[r2SCAN+rVV10] Sc/Nb co-doped tetragonal HfO2 (P42/nmc) with 3.12% Sc and 3.12% Nb on the cation sites, stress-free, one quasi-random Hf30ScNbO64 cell: CN_eff(Sc) = 6.4, mean bond distance of Sc to its bonded neighbours = 2.161 Å, CN_eff(Hf) = 6.6, mean bond distance of Hf to its bonded neighbours = 2.137 Å, CN_eff(Nb) = 4.3, mean bond distance of Nb to its bonded neighbours = 1.925 Å
[DFT (LDA)] anatase cell of 8 TiO2 units with indium replacing 1 of the titanium atoms and 1 H in the interstices, lowest arrangement found, stress-free, space group Cm, the ideal anatase cell's axes a ≤ b (remark: the same calculation in r2SCAN+rVV10 missed its lab check): soft TO mode frequency for E ∥ a = 112 1/cm, frequency of the soft mode polarized along b = 140 1/cm, c-axis soft-mode frequency = 351 1/cm, soft-mode fraction of the ionic dielectric constant along a = 0.11, fraction of the b-axis ionic permittivity due to the soft mode = 0.17, relative weight of the soft mode in the phonon part of the permittivity (E ∥ c) = 0.10
[r2SCAN+rVV10] organosilicate glass (SiCOH) with one methyl group to three Si (modelled as Si30C10O55H30), reaction Si-O + NH3 → Si-NH2 + H-O of one molecule with one Si-O bond, at one 1.62 Å bond picked for a low transition state, with the attacked Si bonded to 4 O, and the leaving O to 2 Si at an angle of 122° to the bond, in the product (remark: the glass is a bond-switching model): partial charge of the attacked silicon from Bader analysis = 3.22 e, AIM charge on the departing oxygen atom = -1.52 e, Bader charge of the nitrogen from the molecule = -1.61 e, transferred-H Bader charge = 0.66 e
[r2SCAN-D4/SMD//B3LYP-D4] HF-assisted hydrolysis of the Si–Si bond in the silicon cluster model Si(SiH3)(OH)2-SiH3 in aqueous solution, 3 further explicit waters, etchant at 1 mol/L, direct path with no adduct (remark: this method missed its lab check): Gibbs free energy of association of the separated reactants into the reactant complex at 25 °C = 11.8 kJ/mol, Gibbs free energy of TS1 (Si–O formation, Si–Si cleavage and H transfer) relative to the separated reactants at 25 °C = 90.5 kJ/mol, ΔG(INT) relative to isolated reactants (bond cleaved, new group on central atom, T = 25 °C) = 81.1 kJ/mol, free energy at 25 °C of the second activated complex (2 hydrogen transfers) relative to the sum of the individual reactant free energies = 73.7 kJ/mol, Gibbs free energy of the product complex relative to the separated reactants at 25 °C = -88.3 kJ/mol
[ωB97M-V//ωB97X-D3(BJ)] dissociative ionization of gaseous GeCl4(NH3) by electron impact to give GeCl4 + NH3⁺ + 2 e⁻ (remark: not checked against measurements): reaction threshold energy from thermochemistry at 0 K = 10.25 eV
[DFT (LDA)] wurtzite-type ZnO with magnesium substituted on 16.7% of the cation sites, (0001) film at -3% biaxial strain, one quasi-random Zn40Mg8O48 cell, single domain (remark: the same calculation in r2SCAN+rVV10 missed its lab check): substrate-clamped piezoelectric constant d33,f in the out-of-plane direction = 3.48 pm/V
[ωB97M-V//r2SCAN+rVV10] HNEtMe adsorbed on Si(100)-(2×1), with one OH and one H on each dimer, and every OH on the same side of the row, coverage 0.85 per nm², intact (remark: not checked against measurements): adsorbate binding energy Eb (more negative = stronger binding) = -0.83 eV
[r2SCAN+rVV10//PBE0-D3(BJ)] gas-phase reaction Si2Cl6 → SiCl4 + SiCl2 (remark: not checked against measurements): reaction enthalpy at 298 K = 155.6 kJ/mol
[DFT-PBEsol] a single Cu adatom at a close-packed step, with Ru in every second site of its edge, of Cu(100) (remark: the added element's arrangement is assumed): first-neighbour Cu distance at the step foot = 2.40 Å, Bader charge at the foot of the step = 0.01 e, absolute Hirshfeld spin moment at the foot of the step = 0.00 Bohr magnetons
[PBE0-D3(BJ)//ωB97X-D3(BJ)] gaseous Al(O)H, name: hydridooxoaluminium (remark: not checked against measurements): VIE = 9.86 eV, first adiabatic ionization energy = 9.62 eV, adiabatic electron affinity = 1.13 eV, VDE (anion) = 1.76 eV
[DFT-r2SCAN] gadolinium–germanium co-doped tetragonal ZrO2 (P42/nmc), on 12.5% and 6.25% of cation sites respectively, with 3.12% of O sites vacant as compensation, stress-free, one quasi-random Zr26Gd4Ge2O62 cell (remark: not checked against measurements): shortest cell edge in the pseudocubic setting = 5.122 Å, middle pseudocubic lattice parameter = 5.167 Å, length of the longest pseudocubic cell edge = 5.185 Å
[LAK with a full core hole on r2SCAN geometries] amorphous InGaZnO4 (cooled at 270 K/ps), O atom (of a hydroxyl; neighbours Zn at 2.05 Å (which has 4 O), Ga at 2.06 Å (5 O), In at 2.59 Å (6 O); H at 0.976 Å; 0.98 Å from the defect) at interstitial H (charge +1; as a hydroxyl; nearest metals Ga at 2.4 Å, Zn at 2.5 Å, Zn at 2.6 Å, In at 2.9 Å and Zn at 2.9 Å), 1 eV broadening, energy scale calibrated to ZnO's measured peak (remark: not checked against measurements; a learned potential made the glass; includes a lasting rearrangement of the glass): σ_peak (O K-edge absorption, 1st of 2 peaks) = 1.54 Mb, σ_peak (O K-edge, 2nd of 2 peaks) = 0.50 Mb